reaction Ru(EtCp)(dmpd)(g) + 38/3 O3(g) → Ru(s) + 14 CO2(g) + 10 H2O(g), dmpd: 2,4-dimethylpentadienyl
functional: RPBE//rev-vdW-DF2
remark: this method missed its lab check, putting depositions too far uphill
electronic reaction energy: -96.33 eV
reaction free energy with each gas at 1 bar (200 °C): -102.76 eV
reaction free energy with each gas at 1 bar (300 °C): -104.21 eV
reaction free energy with each gas at 1 bar (400 °C): -105.63 eV